Computed values

Q: What does ωB97X-D3(BJ) give for gaseous NCO (name: the neutral radical of the isocyanato ligand)?
A: The R_C–N is 1.224 Å, the R_C–O is 1.172 Å and the ∠N–C–O is 180 deg.